First-principles data

## amorphous HfO2 with 6.7 OH per nm², reaction MoCl5 → MoCl4* + Cl* at a full inhibitor layer of trimethoxy(propyl)silane (bound by Si(nPr)(OMe)3 + H* → SiC5H13O2* + CH4O; 2.5 per nm²), 1.19 nm² cell, gas at 10 Pa
transition-state theory on rev-vdW-DF2//r2SCAN+rVV10 results
remark: not checked against measurements; a product has no bond to the surface, and might desorb; a surface atom is drawn up, over an unknown barrier; from a constrained structure, not a true saddle; one patch of a glass that a learned potential made; with estimated vibrations
log10 of the reverse rate constant in s⁻¹ (400 °C): -10.7

## native-oxide model for ruthenium consisting of a disordered RuO2 layer on Ru(0001) with 3.8 OH per square nanometre, reaction RuCpEt(CO)2 → Ru(C5H5)(CO)2* + Et* (RuCpEt(CO)2 = dicarbonyl(cyclopentadienyl)(ethyl)ruthenium), 1.57 nm² supercell, gas pressure 10 Pa
transition-state theory on r2SCAN+rVV10 results
remark: this method missed its lab check on sticking probabilities; one patch of a glass that a learned potential made; the product can fall back, so it assumes a further step that takes 1 s; with estimated vibrations
log10 of the net rate per site in s⁻¹, ignoring competing reactions (150 °C): -9.0
log10 of the net rate per site in s⁻¹, ignoring competing reactions (250 °C): -10.1
log10 of the net rate per site in s⁻¹, ignoring competing reactions (350 °C): -10.8
log10 of the net rate per site in s⁻¹, ignoring competing reactions (450 °C): -11.3

## amorphous SiO2 with 4.1 OH per nm², carrying the product of O-H* + Ru(cymene)(chd) → O-Ru(cymene)(chd·H)*, reaction Ru(cymene)(chd·H)* + H2 → RuH(cymene)(chd·H)* + H* (with that H on an atom that held the fragment), 1.45 nm² cell, gas at 10 Pa
transition-state theory on rev-vdW-DF2//r2SCAN+rVV10 results
remark: not checked against measurements; a lower path may exist; one patch of a glass that a learned potential made; the precursor's own reaction is doubtful; the slab has a lower form
Arrhenius activation energy of the reaction from the adsorbed state (250 °C): 1.07 eV
log10 of the rate constant of the reaction from the adsorbed state in s⁻¹ (250 °C): -0.5
log10 of the forward rate per site in s⁻¹, ignoring the reverse reaction (250 °C): -6.9

## hydroxylated rutile SnO2(110) (4.7 terminal and 4.7 bridging OH per nm²), reaction O-H* + MoO2Cl2 → O-MoOCl2(OH)*, lateral cell area: 1.29 nm²
optB88-vdW//r2SCAN+rVV10 results
remark: not checked against measurements; other bonds change too; sensitive to the slab's thickness; the product is barely a minimum
reaction energy (from the separated reactants to the adsorbed products): -0.70 eV

## a-MoO3 surface (4.1 OH nm⁻²) representing the native oxide of molybdenum, reaction [C5H4N]H* + HfCl4 → [C5H4N]HfCl3* + HCl at a full inhibitor layer of pyridine (bound by pyridine → C5H4N* + H*; 2.0 per nm²), lateral cell area: 1.46 nm²
rev-vdW-DF2//r2SCAN+rVV10 results
remark: not checked against measurements; from a constrained structure, not a true saddle; its electronic state is in doubt; one patch of a glass that a learned potential made
activation barrier (from the adsorbed state): 1.96 eV

## clean (111) facet of Cu, reaction HfCp(OMe)3 → Hf(C5H5)(OMe)2* + OMe* (HfCp(OMe)3 = (cyclopentadienyl)trimethoxohafnium) at a full inhibitor layer of acetylacetone (enol) (bound by Hacac → C5H7O2* + ½ H2; 2.7 per nm²), 1.48 nm² supercell, gas pressure 10 Pa
transition-state theory on optB88-vdW//r2SCAN+rVV10 results
remark: not checked against measurements; a product has no bond to the surface, and might desorb; an unconfirmed saddle; the inhibitors move aside, over an unknown barrier; with estimated vibrations
log10 of the reverse rate constant in s⁻¹ (250 °C): 6.2

## amorphous WO3 with 4.1 OH/nm² (native-oxide model for W) after O-H* + MoCl5 → O-MoCl4* + HCl, reaction MoCl4* + H2 → MoHCl3* + HCl, lateral cell area: 1.46 nm²
rev-vdW-DF2//r2SCAN+rVV10 results
remark: not checked against measurements; one patch of a glass that a learned potential made; the precursor's own reaction is doubtful
activation barrier (from the adsorbed state): 1.01 eV
transition-state energy (relative to the separated reactants): 0.98 eV
reaction energy (from the separated reactants to the adsorbed products): 0.82 eV
reaction energy (from the separated reactants to the separated products): 0.91 eV
desorption energy of the gaseous product: 0.08 eV

## clean (111) facet of Rh, reaction Hf(NMe2)4 → C8H23HfN4* + H* (by C-H scission; Hf(NMe2)4 = tetrakis(dimethylamido)hafnium) at a full inhibitor layer of (dimethylamino)trimethylsilane (bound by SiMe3(NMe2) → SiC5H14N* + ½ H2; 2.0 per nm²), less one molecule per cell,, lateral cell area: 0.99 nm²
r2SCAN+rVV10 results
remark: r2SCAN+rVV10's magnetism here may be an artefact
Bader charge of the reacting Rh atom at the transition state: 0.01 e
Bader charge of the reacting C atom at the transition state: 0.29 e
Bader charge of the reacting H atom at the transition state: 0.00 e

## bare W(110), HfCl4 adsorbed on a full inhibitor layer of aniline (bound by aniline → C6H6N* + ½ H2; 2.7 per nm²), 1.48 nm² cell
r2SCAN+rVV10 results
remark: not checked against measurements
molecular adsorption energy (negative if bound): -0.76 eV

## amorphous Al2O3 with 7.2 OH per nm², reaction O-[C3H9Si]* + InCp → O-In* + [C3H9Si]C5H5 (InCp = (cyclopentadienyl)indium) at a full inhibitor layer of (dimethylamino)trimethylsilane (bound by SiMe3(NMe2) + H* → SiC3H9* + C2H7N; 2.7 per nm²), 1.11 nm² cell
r2SCAN+rVV10 results
remark: not checked against measurements; one patch of a glass that a learned potential made; the slab has a lower form
reaction energy (from the separated reactants to the adsorbed products): 1.14 eV
reaction energy (from the separated reactants to the separated products): 1.86 eV

## bare TiC(100), RuO4 adsorbed, 1.21 nm² cell
r2SCAN+rVV10 results
remark: a structure isn't fully relaxed
change in the cell's dipole moment on adsorption (positive if its positive end points outward): -0.72 e Å
change in work function on adsorption: 1.14 eV
zero-point correction to the adsorption energy: 0.03 eV
harmonic entropy of adsorption (250 °C, 1 bar): -200 J/(mol K)

## amorphous Si3N4 with 4.3 NH2 and 4.3 NH per nm², carrying the product of N-H* + MoO2(acac)2 → N-MoO2(acac)* + Hacac, H2 adsorbed, lateral cell area: 2.33 nm²
ωB97M-V//r2SCAN+rVV10 results
remark: not checked against measurements; one patch of a glass that a learned potential made; the precursor's own reaction is doubtful; the reference surface relaxed to a lower form; the slab has a lower form
molecular adsorption energy (negative if bound): -0.07 eV